r2SCAN+rVV10 on r2SCAN geometries gives a single interstitial Ag atom in a-In2O3 (charge state +2, averaged over cells) (remark: not checked against measurements; a learned potential made the glass; charge or spin leaves the guest in some cells) an overall barrier to travel 10 Å from the most stable position of 2.63 eV.

DFT-r2SCAN gives the Si adatom on Si/W-terminated C11b WSi2(103) (ideal cut) (remark: not checked against measurements; this ideal face wouldn't be stable in equilibrium) a Vineyard hopping prefactor ν, [010] direction of 0.67 THz and a modulus of the imaginary normal-mode frequency at the saddle-point configuration, jump along [010] of 1.2 THz.

DFT-r2SCAN predicts that an O atom (bonded to 2 In, 1 Ga and 1 Zn; 3.81 Å from the defect) at interstitial H (charge -1; as a hydroxyl; nearest metals In at 2.7 Å, Zn at 2.7 Å, Zn at 2.7 Å, Ga at 2.9 Å and Zn at 3.0 Å) in amorphous In-Ga-Zn oxide (In:Ga:Zn = 2:1:2) (remark: not checked against measurements; a learned potential made the glass; metals trap two of the electrons, and in HSE06 such forms are almost never as stable as charge +1; includes a lasting rearrangement of the glass; without the cell's charged background, about 0.2 eV higher per unit of positive charge; with the core hole its sign may differ) has an initial-state O 1s core-level shift (CLS) from the mean O binding energy in the defect-free film of -0.05 eV and an initial-state contribution to the O 1s binding energy shift, referenced to the same atom with no defect present of -0.10 eV.

LAK with a full core hole on r2SCAN geometries predicts that an O atom (neighbours Ga at 1.86 Å (which has 5 O), Ga at 1.90 Å (5 O), Zn at 2.02 Å (5 O)) in amorphous In-Ga-Zn oxide (In:Ga:Zn = 2:2:1) (defect-free, quenched sample 5, 1 eV broadening, energy scale calibrated to ZnO's measured peak) (remark: not checked against measurements; a learned potential made the glass) has an O K-edge XAS peak cross-section (1st of 4 peaks) of 1.15 Mb, an oxygen K-edge photoabsorption cross section at peak 2 of 4 of 0.81 Mb, an absolute height of the 3rd of 4 oxygen K-edge absorption peaks of 0.57 Mb and an O K-edge XAS peak cross-section (peak 4 of 4) of 0.48 Mb.

LAK on r2SCAN geometries gives an O atom (bonded to 3 In; 2.67 Å from the defect) at an O vacancy with one H 2.4 Å away (charge -1; as H on metal; the missing O was bonded to 1 In and 3 Zn; the metals nearest to the vacant site are In at 1.7 Å, Zn at 1.8 Å, Zn at 2.0 Å, Zn at 2.3 Å and In at 3.3 Å) in amorphous indium-zinc oxide (1:3 In:Zn) (remark: such values missed their lab check; a learned potential made the glass; it may ionize in a larger cell; metals trap two of the electrons, and in HSE06 such forms are almost never as stable as charge +1) a ¹⁷O NMR quadrupolar coupling parameter C_Q of 4.58 MHz.

rev-vdW-DF2 gives Ru(cod)(CO)3 adsorbed on Ru(0001) precovered with 7.5 CO per nm² (1.59 nm² cell, cod: 1,5-cyclooctadiene) (remark: this method missed its lab check on clean surfaces; a ligand is bound by another atom than usual) a ΔE_ads (negative for stable adsorption) of -3.63 eV and an adsorption energy relative to that on the clean surface (positive = destabilized) of 0.48 eV.

r2SCAN ΔSCF predicts that an Al atom (bonded to 1 O at 1.82 Å and 8 Ti at 2.70 to 3.16 Å; bonded to the added O; in the electrode's outer plane) at interstitial O (1.8 Å into the amorphous HfO2 from the electrode's outer plane) in a stack of Ti3AlC(001)/a-HfO2/Ti3AlC(001) MIM structure (remark: atoms' shifts narrowly missed their lab check; one small model of the interface; the stack's own moments are left out) has an Al 2p CEBE (zero at E_F, scale calibrated to one measured line) of 72.67 eV.

r2SCAN+rVV10 predicts that the reaction PH2C(CH3)3(g) → PHC(CH3)3* + H* (dissociative adsorption; PHC(CH3)3 goes to the Ge rest atom and H to the Ge adatom) at an adatom and the nearest rest atom (bare Ge and bare Ge) on clean (111) surface of germanium in its 2×2 adatom reconstruction (1.66 nm² supercell) has a transition-state interatomic distance of the P–Ge bond made in the reaction of 2.39 Å, a transition-state interatomic distance of the H–Ge bond made in the reaction of 1.75 Å, a R(P-H) in the transition-state geometry, bond broken of 1.83 Å and a lower bound on the imaginary vibrational wavenumber of the transition state of 742 cm-1.